- Hf5Si3N (P63/mcm, hexagonal): DFT-r2SCAN resistivity–mean free path product along the worst axis 34.6 ×10⁻¹⁶ Ω m²
- Sc6PdSb2 (P-62m, hexagonal): DFT-r2SCAN plasma energy 2.23 eV, Fermi velocity v_F (rms) 2.46 ×10⁵ m/s, ρ_0λ product 25.6 ×10⁻¹⁶ Ω m², plasma frequency along the direction where it is lowest 1.47 eV, largest principal value of ω_p 3.25 eV, resistivity–mean free path product along the best axis 12.8 ×10⁻¹⁶ Ω m²